r²SCAN+rVV10 gives the reaction O-Hf(OEt)3* → O-HfH(OEt)2* + MeCH=O (β-hydride elimination; following O-H* + Hf(OEt)4 → O-Hf(OEt)3* + EtOH; the grafted Hf is bonded to one O and one OH of the surface) on hydroxylated (101) surface of α-cristobalite SiO₂, 4.9 OH nm⁻², all single silanols (1.63 nm² supercell) (remark: the saddle may be that of another motion) a Hf-H distance at the transition state (a bond that the reaction forms) of 1.96 Å, a C-H distance at the transition state (a bond that the reaction breaks) of 2.50 Å, a Hf-O distance at the transition state (a bond that the reaction breaks) of 2.29 Å and a lower bound on the transition state's imaginary frequency of 50 cm-1.